At the r²SCAN level, interstitial H near the interface of amorphous Al2O3 on β-Ga2O3(-201) (1.2 Å inside a-Al2O3 from interface 2, coordinated by 1 O (q = +1) or 1 Ga (q = -1)) (remark: one site in one model; one charge is only metastable; the same calculation in HSE06 missed its lab check) shows a transition level above valence band of β-Ga2O3 (+1/0) of 4.76 eV and a transition level above valence band of β-Ga2O3 (+1/-1) of 3.09 eV.